DFT results

SnGe2SiO8 (space group Cmmm) (-0.8% uniaxial strain along [010]) was studied in DFT (r2SCAN), where its electron effective mass equals 0.28 m_0.

Within WC, tetragonal MoO$_6$Sc$_2$ (space group I-42m) is found to have an electron effective mass of 2.46 m_0.

Within DFT (r2SCAN), As3InS6 (space group Cmc21) is found to have an electron effective mass of 0.35 m_0.

trigonal Ga$_3$Ge$_2$O$_{14}$Sr$_3$Ta (space group P321) (+1% (0001) biaxial strain) was studied in hybrid DFT (HSE06), where its electron effective mass equals 0.43 m_0.

Within rev-vdW-DF2, K2HfBr5I (space group I4mm) (remark: doubtful) is found to have an electron effective mass of 1.16 m_0.

thiourea (CH$_4$N$_2$S) (space group Pnma) (+1.2% uniaxial strain parallel to [001]) was studied in HSE06+D3, where its electron effective mass equals 1.32 m_0.

Within LDA+SOC, orthorhombic AlAs$_4$Ga$_5$P$_2$ (space group Pmm2) is found to have an electron effective mass of 0.06 m_0.

cubic Xe (space group Fm-3m) (at 4 GPa) was studied in GAM (remark: doubtful), where its electron effective mass equals 0.31 m_0.

Within TPSS, tetragonal Ge$_3$Hf$_2$O$_9$Sn (space group P4/mmm) (at 1.5 GPa) (remark: doubtful) is found to have an electron effective mass of 0.28 m_0.

Within DFT (r2SCAN), orthorhombic BiCa$_2$InS$_5$ (space group Cmc2$_1$) is found to have an electron effective mass of 0.31 m_0.

Within hybrid DFT (HSE06), hexagonal CsPZn (space group P-6m2) (-2.4% uniaxial strain parallel to [1-100]) is found to have an electron effective mass of 0.23 m_0.

Within DFT-PBEsol, tetragonal Bi$_2$NiRuTi$_2$ (space group I-42d) is found to have an electron effective mass of 0.92 m_0.

Al4B3P3As4 (space group R3m) (+1.5% uniaxial strain along [0001], other dimensions held) was studied in AK13, where its electron effective mass equals 0.23 m_0.

Within r2SCAN+rVV10, trigonal CoCuH$_6$K$_2$ (space group P-3m1) is found to have an electron effective mass of 0.83 m_0.

Within HLE17, YbSbO4 (space group I41/amd) is found to have an electron effective mass of 0.45 m_0.

triclinic C$_{34}$H$_{20}$F$_4$O$_2$ (space group P-1) was studied in PBEsol+D3(BJ) (remark: doubtful), where its electron effective mass equals 3.02 m_0.

Within DFT (r2SCAN), MgSnN2 (space group R-3m) is found to have an electron effective mass of 0.19 m_0.

monoclinic Hg$_2$S$_3$Sn$_4$Te$_3$ (space group Pm) was studied in DFT-PBEsol, where its electron effective mass equals 0.15 m_0.

Ag3HfF7 (space group Cm) (+2.4% uniaxial strain along [100]) was studied in DFT (r2SCAN), where its electron effective mass equals 0.65 m_0.

Within optPBE-vdW, monoclinic C$_{20}$H$_8$N$_2$S$_4$ (space group P2$_1$) (at 6 GPa) is found to have an electron effective mass of 5.93 m_0.

Within DFT-PBEsol, scheelite-type LuO$_4$V (space group I4$_1$/a) (under +0.75% shear between [001] and [100]) (remark: doubtful: the differences between the cells may be largely numerical noise or rounding) is found to have an electron effective mass of 2.07 m_0.

monoclinic C$_3$H$_5$AuClN (space group P2$_1$/m) (at 4 GPa) was studied in HSE06+D3, where its electron effective mass equals 1.61 m_0.

rhombohedral AlLiS$_2$ (space group R-3m) was studied in DFT-PBEsol, where its electron effective mass equals 0.51 m_0.

orthorhombic GeMg$_3$S$_2$Se$_2$ (space group Cmmm) was studied in DFT (LDA), where its electron effective mass equals 0.26 m_0.

Within PBEsol+D3(BJ), AsFCl2 (space group Cm) (at 2 GPa) is found to have an electron effective mass of 0.75 m_0.

monoclinic Ge$_2$HfN$_8$Si$_3$ (space group Pm) was studied in DFT (r2SCAN), where its electron effective mass equals 0.41 m_0.

Within GLLB-SC, monoclinic C$_9$H$_{10}$N$_2$ (space group P2$_1$) is found to have an electron effective mass of 1.63 m_0.

triclinic MgPb$_3$S$_2$SeTe (space group P1) (at 0.5 GPa) was studied in hybrid DFT (HSE06), where its electron effective mass equals 0.28 m_0.

monoclinic C$_2$HgN$_2$Se$_2$ (space group C2/m) (at 1 GPa) was studied in TM, where its electron effective mass equals 0.71 m_0.

Within hybrid DFT (HSE06), orthorhombic B$_4$Mg (space group Pnma) ((100) in-plane biaxial strain of +2.4%, no out-of-plane cell relaxation) is found to have an electron effective mass of 0.43 m_0.

rhombohedral C$_6$H$_{18}$Cr$_2$N$_{12}$ (space group R-3) was studied in TASK (remark: doubtful), where its electron effective mass equals 6.03 m_0.

Within HSE12, monoclinic GeMo$_3$Si$_5$ (space group C2) is found to have an electron effective mass of 0.42 m_0.